Ac2Hg5 (Cmcm) was studied in r²SCAN, where its width of the hyperbolic range of photon energy equals 0.00 eV, its chroma C* equals 3, its lightness L* equals 82, its redness a* equals 1, its yellowness b* equals 3 and its least plasma energy over polarisations equals 2.70 eV.